DFT results

r2SCAN predicts that CoNiAl (#156) has a net spin moment of 0.77 μB/atom.